Simulation summary

r2SCAN run on rutile GeO2 [P42/mnm], Be on Ge's site finished: d_NN(Be–O) at q = 0 = 1.62 Å, Be displacement from the ideal lattice site, charge state 0 = 0.44 Å, d_NN(Be–O) at q = -1 = 1.83 Å, Be displacement from the ideal lattice site, charge state -1 = 0.02 Å, d_NN(Be–O) at q = -2 = 1.83 Å, Be displacement from the ideal lattice site, charge state -2 = 0.03 Å
HSE06 run on YAG (yttrium aluminum garnet), Be replacing Y (Be_Y) (remark: this charge state isn't settled) finished: d_NN(Be–O) at q = +2 = 1.66 Å, Be displacement from the ideal lattice site, charge state +2 = 0.86 Å, d_NN(Be–O) at q = +1 = 1.57 Å, Be displacement from the ideal lattice site, charge state +1 = 1.34 Å, d_NN(Be–O) at q = 0 = 1.57 Å, Be displacement from the ideal lattice site, charge state 0 = 1.33 Å